Calculated properties

| compound | theory | remark | log10(k_f/s⁻¹) at 200 °C, per site at unit coverages | log10(k_f/s⁻¹) at 300 °C, per site at unit coverages | log10(k_f/s⁻¹) at 400 °C, per site at unit coverages | log10(k_rev/s⁻¹) at 300 °C, per site at unit coverages |
|---|---|---|---|---|---|---|
| reaction Mo(Cp)* + O* → Mo(cyclo[CCHCHCHCH])* + OH* on Mo(110) | harmonic transition-state theory on r2SCAN+rVV10//rev-vdW-DF2 | the same calculation in rev-vdW-DF2 missed its lab check on barriers; the barrier may be far too high, as the path may not begin at the reactant's lowest pose | -3.0 | -0.2 | 1.8 | 6.8 |
| elementary step CH3C(C)C(C)CH* + O* → CH2C(C)C(C)CH* + OH* on Ru(10-11) | harmonic transition-state theory on r2SCAN+rVV10//rev-vdW-DF2 | the same calculation in rev-vdW-DF2 missed its lab check on barriers; the barrier may be too low, as DFT didn't follow the whole path | -0.4 | 1.8 | 3.4 | 4.4 |